Simulation summary

At the MACE-MPA-0 (machine-learned potential) level, the (100) surface of Zr3Cu4Al2 [C2/m] (8.7 Å film) shows a surface energy of 1.6 J/m2.
According to DFT (LDA), the (101) surface of Ti4IrRh [P4/mmm] (5.8 Å film) (remark: doubtful: it includes the strain energy of another functional's geometry) has a surface energy of 2.7 J/m2.
At the DFT-r2SCAN level, the (101) surface plane of Ru$_{3}$HfSc$_{2}$ [P4/mmm] (12.1 Å thick film) shows a surface energy of 2.5 J/m2.
At the DFT-PBEsol level, the (100) surface of Mg2LaPt2 [I4/mmm] (8.1 Å film) shows a surface energy of 1.2 J/m2.
At the DFT (LDA) level, the (110) surface plane of InNi$_{2}$Zr$_{2}$ [Cmmm] (15.0 Å thick film) (remark: doubtful: it includes the strain energy of another functional's geometry) shows a surface energy of 2.2 J/m2.
According to PET-OMat-S (machine-learned potential), the (001) surface plane of In$_{6}$Pt$_{4}$Ba [I$\bar{4}$2m] (10.0 Å thick film) has a surface energy of 0.8 J/m2.
According to DFT-PBEsol, the (101) surface plane of Pd$_{5}$ZrSc$_{4}$ [P4/mmm] (9.5 Å thick film) has a surface energy of 1.8 J/m2.
At the DFT-PBEsol level, the (11$\bar{2}$0) surface plane of Al$_{2}$AgPtTi$_{2}$ [P$\bar{6}$m2] (8.8 Å thick film) shows a surface energy of 1.8 J/m2.
At the DFT-HSE06 level, the (100) surface plane of SnLaMg [P4/nmm] (13.8 Å thick film) (remark: doubtful: it includes the strain energy of another functional's geometry) shows a surface energy of 1.0 J/m2.
According to DFT-PBEsol, the (001) surface plane of HfY$_{2}$O$_{5}$ [Cmcm] (5.4 Å thick film) has a surface energy of 1.4 J/m2.
According to r²SCAN+D3(BJ)-ATM, the (010) surface plane of Bi$_{2}$NbCaO$_{8}$ [Cmmm] (7.1 Å thick film) has a surface energy of 0.7 J/m2.
According to DFT (LDA), the (11$\bar{2}$0) surface plane of rocksaline MoMgN$_{2}$ (4.3 Å thick film) (remark: doubtful: it includes the strain energy of another functional's geometry) has a surface energy of 3.5 J/m2.
According to HSEsol, the (0001) surface of Zn4Al3 [P63/m] (6.9 Å film) (remark: doubtful: it includes the strain energy of another functional's geometry) has a surface energy of 0.7 J/m2.
At the vdW-DF3-opt2 level, the (100) surface plane of YGeS [I4/mmm] (5.6 Å thick film) (remark: doubtful: it includes the strain energy of another functional's geometry) shows a surface energy of 1.3 J/m2.
At the DFT (LDA) level, the (110) surface plane of In$_{3}$Sc$_{2}$ [P4/m] (10.0 Å thick film) (remark: doubtful: it includes the strain energy of another functional's geometry) shows a surface energy of 1.5 J/m2.
According to DFT (LDA), the (010) surface plane of ordered Zr$_{0.5}$Ti$_{0.5}$MoC$_{2}$ [C2/m] (7.7 Å thick film) (remark: doubtful: it includes the strain energy of another functional's geometry) has a surface energy of 3.4 J/m2.